{"formula": "uncharged aqueous species [Fe(C5H7O2)(OH)(H2O)2]", "case": "distorted trigonal bipyramidal, quintet, ligand bound by 2 carbonyl O; ligand, in any protonation state: acetylacetonate", "xc": "B3LYP-D4/C-PCM with no outer waters", "shortest bond length from Fe to the ligand's carbonyl O [Å]": 2.022, "longest bond length from Fe to the ligand's carbonyl O [Å]": 2.084, "bond distance between iron and the hydroxyl oxygen [angstrom]": 1.932, "shortest Fe–OH2 bond length [angstrom]": 2.169, "maximum Fe–O(water) bond length [angstrom]": 2.287}